Simulation summary

* S substituting for Ir at the Σ3 (111)[1-10] symmetric tilt grain boundary in CsCl-type IrAl, one solute atom per 0.62 nm²: DFT (PBEsol) (remark: not checked against measurements; the solute relaxes over 1 Å off that site) lowest segregation energy, referenced to a substitutional site in bulk IrAl (negative values favour segregation) -2.01 eV